DFT results

Task: estimate the ωB97M-V//r²SCAN+rVV10 result for GaMe3 adsorbed on bare β-Ga2O3(010) (coverage 0.73 per nm², reacted: split into GaC2H6 (on O) and CH3 (on Ga), 1 Ga-C bond opened) (remark: not checked against measurements; the surface is metastable, as it has a lower form; other products may be lower).
Answer: reactive adsorption energy E$_{ads}$ vs. gas-phase adsorbate (more negative = stronger binding) -3.57 eV

Task: estimate the rev-vdW-DF2 result for Zr(NMe2)4 adsorbed on TiN(111), with a full layer of O in the places of the next N (coverage 0.68 per nm², reacted: split into ZrC6H18N3 (on O) and C2H6N (on Ti), 1 Zr-N bond opened) (remark: not checked against measurements; an idealized termination; other products may be lower).
Answer: reactive adsorption energy E$_{ads}$ vs. gas-phase adsorbate (more negative = stronger binding) -2.49 eV

Q: What does r²SCAN+rVV10 give for atomic H adsorbed on amorphous SiO2 with 2.1 OSiMe3 and 2.1 OH per nm² (coverage 0.69 per nm², reacted: CH4 (with CH3 from the surface, unbound)) (remark: not checked against measurements; one small patch, and a learned potential made the glass; the surface is metastable, as it has a lower form; other products may be lower)?
A: The reactive adsorption energy E$_{ads}$ vs. gas-phase adsorbate (more negative = stronger binding) is -0.89 eV.

Task: estimate the rev-vdW-DF2 result for Mo(C6H6)2 adsorbed on Ru(0001), with a quarter layer of O in hcp hollows (2×2) (coverage 0.99 per nm², reacted: split into MoC6H6 (on O and Ru) and C6H6 (unbound), 6 Mo-C bonds opened) (remark: not checked against measurements; other products may be lower).
Answer: reactive adsorption energy E$_{ads}$ vs. gas-phase adsorbate (more negative = stronger binding) -2.55 eV

Task: estimate the RPBE-D3//r²SCAN+rVV10 result for HCHO adsorbed on Si(100)-(2×1), with one Cl on each dimer atom (coverage 0.85 per nm², reacted: its O on 1 Si, its C on 1 Si, inserted into a surface bond, and in the surface 1 Si-Si bond opened) (remark: not checked against measurements; other products may be lower).
Answer: reactive adsorption energy E$_{ads}$ vs. gas-phase adsorbate (more negative = stronger binding) -0.63 eV

Q: What does r²SCAN+rVV10 give for Ta(NMe2)5 adsorbed on amorphous Al2O3 with 7.2 OH per nm² (coverage 0.45 per nm², reacted: TaC10H31N5 (with H from the surface, on O)) (remark: not checked against measurements; one small patch, and a learned potential made the glass; the surface is metastable, as it has a lower form; other products may be lower)?
A: The reactive adsorption energy E$_{ads}$ vs. gas-phase adsorbate (more negative = stronger binding) is -1.97 eV.

Task: estimate the HSE06-D3//r²SCAN+rVV10 result for HBr on a GaN(0001) slab with NH$_2$ on three out of four top Ga atoms and NH$_3$ on the others (coverage 0.95 per nm², reacted: split into Br (unbound) and H (on N), 1 Br-H bond opened) (remark: not checked against measurements; the slab has an unscreened polarization field).
Answer: reactive adsorption energy E$_{ads}$ vs. gas-phase adsorbate (more negative = stronger binding) -1.44 eV

Task: estimate the RPBE-D3//r²SCAN+rVV10 result for hexafluorobutadiene adsorbed on bare anatase TiO2(101) (coverage 0.86 per nm², reacted: 2 of its F on 1 Ti, rearranged, and in the adsorbate 1 C-C bond formed) (remark: not checked against measurements; other products may be lower).
Answer: reactive adsorption energy E$_{ads}$ vs. gas-phase adsorbate (more negative = stronger binding) -0.69 eV